Calculated properties

r2SCAN meta-GGA run on In3Ga2Sn3 in P-1 finished: EFG Vzz (Ga) = -5.10 ×10²¹ V/m², EFG asymmetry parameter η at the Ga site = 0.76, absolute value of the nuclear quadrupole coupling constant of gallium = 21.1 MHz, maximum gallium nuclear quadrupole resonance (NQR) frequency = 11.5 MHz
r2SCAN meta-GGA run on monoclinic Zr4TiBi in C2/c finished: EFG Vzz (Ti) = 3.95 ×10²¹ V/m², EFG asymmetry parameter η at the Ti site = 0.26, absolute value of the nuclear quadrupole coupling constant of titanium = 23.6 MHz, maximum titanium nuclear quadrupole resonance (NQR) frequency = 5.02 MHz, EFG Vzz (Bi) = -30.3 ×10²¹ V/m², EFG asymmetry parameter η at the Bi site = 0.25